{"formula": "an O vacancy near the interface of monoclinic HfO2(001) on amorphous SiO2", "case": "6.0 Å into the amorphous SiO2 from interface 1, total charge 0, reaction: Si-Si + HF → Si-F + H-Si", "xc": "r²SCAN + harmonic transition-state theory", "remark": "one path at one site in one model; only H's modes are counted; no tunnelling; not checked against measurements", "kinetic isotope effect on the forward rate, hydrogen over deuterium (at 125 °C)": 3.6, "kinetic isotope effect on the forward rate, hydrogen over deuterium (at 400 °C)": 2.3, "kinetic isotope effect on the reverse rate, hydrogen over deuterium (at 125 °C)": 2.3, "kinetic isotope effect on the reverse rate, hydrogen over deuterium (at 400 °C)": 1.8}
{"formula": "unsaturated bond on a Ga atom bonded to three N atoms, close to the interface of SiO₂ on the polar faces of GaN", "case": "0.7 Å into the GaN from interface 1, the Ga face, (0001), of GaN against SiO2, total charge 0, reaction: among the atoms of Ga-H + H2O, a step that breaks Ga-H and O-H and forms Ga-O, Ga-H and H-H", "xc": "r²SCAN + harmonic transition-state theory", "remark": "one path at one site in one model; a more direct path may be much lower; only H's modes are counted, with one too many at the saddle; no tunnelling; not checked against measurements", "kinetic isotope effect on the forward rate, hydrogen over deuterium (at 125 °C)": 1.6, "kinetic isotope effect on the forward rate, hydrogen over deuterium (at 400 °C)": 1.2}
{"formula": "silicon dangling bond backed by one germanium, one oxygen and one silicon atom near the interface of HfO₂/SiO₂ on Si₀.₅Ge₀.₅(001) strained to the silicon lattice", "case": "0.7 Å into the Si0.5Ge0.5 from interface 1, the upper (001) face of Si0.5Ge0.5 against SiO2, total charge 0, reaction: Si-H → bare Si + H in a nearby bond", "xc": "r²SCAN + harmonic transition-state theory", "remark": "one path at one site in one model; only H's modes are counted; no tunnelling; the same calculation in HSE06 missed its lab check", "kinetic isotope effect on the forward rate, hydrogen over deuterium (at 125 °C)": 2.1, "kinetic isotope effect on the forward rate, hydrogen over deuterium (at 400 °C)": 1.7, "kinetic isotope effect on the reverse rate, hydrogen over deuterium (at 125 °C)": 1.7, "kinetic isotope effect on the reverse rate, hydrogen over deuterium (at 400 °C)": 1.5}
{"formula": "a regular Al-O bond near the interface of amorphous Al2O3 on monolayer MoS2", "case": "2.1 Å into the amorphous Al2O3 from interface 1, total charge 0, reaction: among the atoms of Al-O + HF, a step that breaks Al-O, Al-O, Al-O and O-H and forms Al-O, Al-O and O-H", "xc": "r²SCAN+rVV10 + harmonic transition-state theory", "remark": "one path at one site in one model; a more direct path may be much lower; may include a change elsewhere in the stack; only H's modes are counted; no tunnelling; not checked against measurements", "kinetic isotope effect on the forward rate, hydrogen over deuterium (at 125 °C)": 1.4, "kinetic isotope effect on the forward rate, hydrogen over deuterium (at 400 °C)": 1.3, "kinetic isotope effect on the reverse rate, hydrogen over deuterium (at 125 °C)": 1.3, "kinetic isotope effect on the reverse rate, hydrogen over deuterium (at 400 °C)": 1.2}
{"formula": "a Si dangling bond (backed by three O) near the interface of SiO2 on Si0.5Ge0.5(001) strained to Si", "case": "3.6 Å into the amorphous SiO2 from interface 2, total charge 0, reaction: Si-H + HCl → Si-Cl + H2", "xc": "r²SCAN + harmonic transition-state theory", "remark": "one path at one site in one model; only H's modes are counted; no tunnelling; not checked against measurements", "kinetic isotope effect on the forward rate, hydrogen over deuterium (at 125 °C)": 2.4, "kinetic isotope effect on the forward rate, hydrogen over deuterium (at 400 °C)": 1.9}
{"formula": "near-interface Ge dangling bond with two Si and one Ge back-bonds at SiO₂ on strain-relaxed Si₀.₂₅Ge₀.₇₅(001)", "case": "0.9 Å into the Si0.25Ge0.75 from interface 1, total charge 0, reaction: Ge-H → H in one of that atom's back bonds", "xc": "r²SCAN + harmonic transition-state theory", "remark": "one path at one site in one model; only H's modes are counted, with one too many at the saddle; no tunnelling; the same calculation in HSE06 missed its lab check", "kinetic isotope effect on the forward rate, hydrogen over deuterium (at 125 °C)": 1.3, "kinetic isotope effect on the forward rate, hydrogen over deuterium (at 400 °C)": 1.1}
{"formula": "C3≡Si• dangling bond near the SiO₂/4H-SiC(112̄0) interface", "case": "0.8 Å into the 4H-SiC from interface 1, total charge 0, reaction: Si-H + HF → Si-F + H2", "xc": "r²SCAN + harmonic transition-state theory", "remark": "one path at one site in one model; only H's modes are counted; no tunnelling; not checked against measurements", "kinetic isotope effect on the forward rate, hydrogen over deuterium (at 125 °C)": 3.4, "kinetic isotope effect on the forward rate, hydrogen over deuterium (at 400 °C)": 2.3, "kinetic isotope effect on the reverse rate, hydrogen over deuterium (at 125 °C)": 2.7, "kinetic isotope effect on the reverse rate, hydrogen over deuterium (at 400 °C)": 2.2}
{"formula": "an O vacancy near the interface of amorphous SiO2 on β-Ga2O3(-201)", "case": "2.9 Å into the β-Ga2O3 from interface 1, total charge +1, reaction: H in the O vacancy → the vacancy + H on a nearby anion", "xc": "r²SCAN + harmonic transition-state theory", "remark": "one path at one site in one model; only H's modes are counted; no tunnelling; not checked against measurements", "kinetic isotope effect on the forward rate, hydrogen over deuterium (at 125 °C)": 1.6, "kinetic isotope effect on the forward rate, hydrogen over deuterium (at 400 °C)": 1.5, "kinetic isotope effect on the reverse rate, hydrogen over deuterium (at 125 °C)": 4.6, "kinetic isotope effect on the reverse rate, hydrogen over deuterium (at 400 °C)": 2.6}